First-principles data

According to PBEsol, a neutral sodium-site vacancy in NaLi4NBr2 [R-3m] (32 atoms per supercell) (remark: doubtful: the moment doesn't fit the electron count, so bands are partly filled on this k-mesh) has a net spin moment of the cell of 0.556 μB and a largest spin moment on one atom of 0.120 μB. According to r²SCAN, a neutral aluminum-on-palladium antisite defect (11-fold site) in HfPd5Al [P4/mmm] (56 atoms per supercell) has a density of states within about 0.4 eV of the Fermi level of 0.142 states/eV per atom.